Formula  Symmetry  Case  Method  Remark  Result
scandium trialuminide (Al3Sc)  Pm-3m  vacancy-mediated migration of manganese, occupying the Al lattice site, associated with a missing Al atom  PBEsol on r2SCAN geometries  -  Mn magnetic moment in the lowest-energy configuration 2.71 μB
(0001) face of beta-Si3N4 bearing 6.0 NH2 and 6.0 NH species per square nanometre  -  I atom (in H7HfIN3Si; bonded to Si) of the adsorbed product of the step Hf-N-H* + SiH2I2 → Hf-N-SiH2I* + HI (earlier: HfCl4 binds at N-H and loses Cl as HCl, then NH3 replaces the grafted group's Cl with NH2, releasing HCl (three times)), surface concentration Γ = 0.67 nm⁻²  r2SCAN ΔSCF on r2SCAN+rVV10 geometries  its lab check passed, but had no case like this; the product may have lower forms  binding energy Eb of the iodine 3d5/2 level with respect to the vacuum level of the surface without adsorbates (calibrated to one measured line) 623.95 eV
bare α-quartz SiO2(0001), closed by siloxane bridges  -  band of the umbrella of CH3 bonded to N (4 modes per cell) at the reacting site after the step Hf(NEtMe)4 → Hf(NEtMe)3* + NEtMe*, lateral cell size 1.4 nm²  r2SCAN+rVV10  such values missed their lab check in r2SCAN+rVV10; the product may have lower forms  ν̃_harm of the band's lowest-wavenumber component 1433 cm-1; harmonic wavenumber of the highest mode in the band 1456 cm-1
InGaZnO4 (amorphous, 6.9 surface OH per nm²)  -  surface O atom (bonded to 2 H and In; donating an H bond to O; 0.2 Å above the adsorbate-free surface's top heavy atom) beside reacted H2S (split into SH (on Zn) and H (on O)), surface concentration Γ = 0.86 nm⁻²  r2SCAN ΔSCF on r2SCAN+rVV10 geometries  its lab check passed, but had no case like this; one small patch, and a learned potential made the glass; the surface is metastable, as it has a lower form; other products may be lower  binding energy Eb of the oxygen 1s level with respect to the vacuum level of the surface without adsorbates (calibrated to one measured line) 538.36 eV; ΔEB(O 1s) relative to the substrate line 3.81 eV; initial-state component of the O 1s binding energy shift with respect to the substrate line 1.94 eV; relaxation contribution to the O 1s chemical shift with respect to the substrate peak 1.87 eV
layered perovskite Sr2TiO4 (Ruddlesden-Popper type) with Ba occupying 2 of the Sr sites in every 4 formula units  -  lowest arrangement found, stress-free, space group Pmma  r2SCAN+rVV10  not checked against measurements  largest O displacement magnitude u_max from ideal positions 0.10 Å
amorphous form of In2O3  -  O atom (neighbours In at 2.17 Å (which has 5 O), In at 2.22 Å (5 O), In at 2.28 Å (4 O), In at 2.32 Å (6 O); 3.64 Å from the defect) at an O vacancy (charge 0; the missing O was bonded to 3 In; nearest metals In at 1.5 Å, In at 1.8 Å, In at 3.0 Å, In at 3.6 Å and In at 3.7 Å)  r²SCAN  such values missed their lab check; a learned potential made the glass; the sign means little, as η is near 1  C_Q (e²qQ/h) of ¹⁷O -1.33 MHz; EFG tensor asymmetry 0.81
CH3CHCH2 adsorbed on Ru/Si-terminated CsCl-type RuSi(110)  -  -  rev-vdW-DF2  -  smallest bond length between C of the adsorbate and Ru of the surface 2.28 Å; length of the longest C-H bond within the adsorbed species 1.10 Å; longest intra-adsorbate C-C bond length 1.50 Å
Si(110), each top Si atom capped by one H, after adsorption of 0.8 HCl nm⁻²  -  lateral cell area of 1.25 nm²  r2SCAN+rVV10  a rebuilt layer, which a real surface needn't reach; from a provisional projection  mean Cl-Si ICOHP for added chlorine bonded to 1 Si -6.64 eV; average Cl–Si ICOBI of added Cl atoms coordinated to 1 Si 0.84
Ge(100)-(2×1), with one H on each dimer atom  -  Cl atom (in ClMoO2; bonded to Mo) of the adsorbed product of the step Ge-H* + MoO2Cl2 → Ge-MoO2Cl* + HCl, coverage 0.78 per nm²  r2SCAN on r2SCAN+rVV10 geometries  the product may have lower forms; less sure, as electrons probably drifted into a level that the hole pulls down  Q_Bader of Cl (final state, incl. core-hole charge) 0.08 e; increase in the adsorbate's Bader electron population with the core hole (an overestimate of the charge transfer) 0.43
NH2 adsorbed on TiN(111), with a full layer of O in the places of the next N, and H on one O in three  -  coverage 1.08 per nm², intact  r2SCAN+rVV10  an idealized termination; at best metastable, as a reacted form is lower in r2SCAN+rVV10; a bond of the surface opens  shortest N_ads–Ti_surf bond distance 1.89 Å; largest Δr(N–H) upon adsorption -0.015 Å
nickel disilicide (NiSi2)  Fm-3m  H_i defect  PBEsol + defect scattering theory  not checked against measurements; the real crystal may never be dilute in its defects; another form may be the real one  dilute-limit defect resistivity per at.% 0.607 μΩ cm per at.%
amorphous HfO2 with 6.7 OH per nm²  -  reaction O-H* + Ru(EtCp)2 → O-Ru(EtCp)* + EtCpH (Ru(EtCp)2 = bis(ethylcyclopentadienyl)ruthenium) at a full inhibitor layer of trimethoxy(propyl)silane (bound by Si(nPr)(OMe)3 + H* → SiC5H13O2* + CH4O; 2.5 per nm²), less one molecule per cell,, 1.19 nm² cell, gas at 10 Pa  transition-state theory on HSE06-D3(BJ)//r2SCAN+rVV10  not checked against measurements; a surface atom is drawn up, over an unknown barrier; an unconfirmed saddle; one patch of a glass that a learned potential made; the separated products may be too high; with estimated vibrations  common logarithm of the net per-site reaction rate in s⁻¹ at 150 °C, competition from other reactions ignored -34.0; common logarithm of the net per-site reaction rate in s⁻¹ at 250 °C, competition from other reactions ignored -26.8; common logarithm of the net per-site reaction rate in s⁻¹ at 350 °C, competition from other reactions ignored -22.3
bare W(110)  -  surface W atom (bonded to H and 10 W, and to Si of the adsorbate; 0.1 Å above the adsorbate-free surface's top heavy atom; one of 6 alike) beside reacted trisilylamine (split into H8NSi3 (on W) and H (on W)), coverage 0.88 per nm²  PBEsol ΔSCF on r2SCAN+rVV10 geometries  its lab check passed, but had no case like this; other products may be lower  W 4f7/2 binding energy (referenced to the Fermi level, calibrated to one measured line) 31.10 eV; ΔEB(W 4f7/2) relative to the substrate line -0.29 eV
Ru(dmpd)2 adsorbed on Ru(0001) precovered with 10.1 H per nm²  -  1.59 nm² cell, dmpd: 2,4-dimethylpentadienyl  r2SCAN+rVV10//rev-vdW-DF2  the same calculation in rev-vdW-DF2 missed its lab check on clean surfaces; the search may have missed a lower arrangement of the layer  ΔE_ads (negative for stable adsorption) -1.11 eV; ΔΔE_ads vs. clean surface (positive = weaker binding) 0.42 eV
gas-phase ion-pair formation e⁻ + GeMe(SiH3) → GeMe⁺ + SiH3⁻ + e⁻  -  -  r2SCAN-D4//ωB97X-D3(BJ)  not checked against measurements  thermodynamic threshold (T = 0 K) 8.12 eV
hydroxylated β-Ga2O3(010), with 5.8 terminal OH and 5.8 bridging OH per nm²  -  reaction (O)2GaEt* + H2O → (O)2Ga(OH)* + C2H6 (co-reactant's ligand exchange; following O-H* + GaEt3 → O-GaEt2* + C2H6 and then O-H* + O-GaEt2* → (O)2GaEt* + C2H6; the grafted Ga is bonded to two O and two OH of the surface), 1.37 nm² cell  r2SCAN+rVV10  -  length of the newly formed Ga-O bond in the product 1.83 Å; length of the newly formed H-O bond in the product 0.96 Å
nickel monosilicide (NiSi)  Pnma  off-center O on Ni's site  GGA-PBEsol  not checked against measurements  defect formation energy relative to the lowest-energy O site at the Ni-rich limit where a native defect becomes spontaneous 0.19 eV; defect formation energy relative to the lowest-energy O site at the Si-rich limit where a native defect becomes spontaneous 0.00 eV; formation energy above that of the most favorable O site, for chemical potentials at the middle of their allowed range 0.00 eV
delta-AuSn  P63/mmc  averaged over orientations, single crystal with fully diffuse surfaces  PBEsol + a Boltzmann size-effect model  not checked against measurements; its bulk resistivity comes from a calculation that missed its lab check  resistivity at 295 K for a film thickness of 5 nm 21.2 uOhm cm; resistivity at 295 K for a film thickness of 10 nm 16.1 uOhm cm; resistivity at 295 K for a film thickness of 20 nm 13.3 uOhm cm; resistivity at 295 K for a film thickness of 50 nm 11.7 uOhm cm
InSb  F-43m  Si on Sb's site at the intrinsic stacking fault on (111), charge -1, relative to its site in the bulk on the polar fault's lower-energy side  PBEsol on rescaled r2SCAN geometries (VASP)  not checked against measurements; uncertain by about 0.005 eV from the potential step across the fault  relative energy of the site in a hexagonally stacked layer 0.5 Å from the fault centre towards the anion-terminated face 0.040 eV; site energy at 3.3 Å from the fault center toward the cation face (hexagonal stacking) 0.025 eV; E_site (cubic stacking, 4.3 Å from the fault midplane toward the anion face) 0.012 eV
decomposition of surface-bound SiHCl to surface-bound SiCl and hydrogen adatom on Mo(110)  -  -  optB88-vdW//rev-vdW-DF2  the same calculation in rev-vdW-DF2 missed its lab check  transition-state energy relative to the adsorbed reactant 0.12 eV
the gas-phase dissociative ionization e⁻ + Cd(OH) → Cd + OH⁺ + 2 e⁻  -  -  B2GP-PLYP-D3(BJ)//ωB97X-D3(BJ)  not checked against measurements  thermodynamic threshold (T = 0 K) 14.25 eV
the gas-phase dissociative ionization e⁻ + Se(vinyl)2 → Se(vinyl)⁺ (rearranged) + C2H3 + 2 e⁻  -  -  r2SCAN-D4//ωB97X-D3(BJ)  not checked against measurements; a ground state's spin is unsure  thermodynamic threshold (T = 0 K) 11.32 eV
nickel monoaluminide (NiAl)  Pm-3m  free-standing 0.47 nm diameter [110] nanowire, modeled as a periodic Al3Ni3 cell of 6 atoms  r²SCAN  -  broken-bond fraction of the ideal bulk-truncated structure (bulk bonds ≤ 2.97 Å) 57 %; ratio of undercoordinated to total atoms Nuc/N_tot for the ideal bulk truncation 100 %
interstitial H in amorphous In-Ga oxide (In:Ga = 2:1)  -  mean over sites  HSE  a learned potential made the glass; not checked against measurements; only 12 of 32 sites gave a value; in r2SCAN it would probably ionise first at some sites; a larger cell would probably lower r2SCAN's barrier at most sites  minimum barrier for a single hop converting M–H to hydroxyl, q = -1 1.28 eV